zinc-blende GaP (space group F-43m), S on P's site next to a vacancy of Ga, charge -2, atom: Ga with 1 S at 2.35 Å and 3 P at 2.36 Å, 2.3 Å from the defect by HSE06 ΔSCF on r2SCAN geometries (remark: such values missed their lab check, which had only other elements; one k-point can split like atoms by about 0.3 eV) => binding-energy shift of the Ga 2p photoemission peak from its position in the defect-free material -0.21 eV
aqueous equilibrium [Cu(C10H12N2O8)]²⁻ + H2O ⇌ [Cu(C10H12N2O8)(OH)]³⁻ + H⁺, ligand, in any protonation state: ethylenediaminetetraacetate by ωB97M-V/C-PCM//B3LYP-D4 with no outer waters and a literature proton hydration energy (remark: the same calculation in ωB97M-V/SMD missed its lab check) => acidity constant pK_a at 25 °C 22.0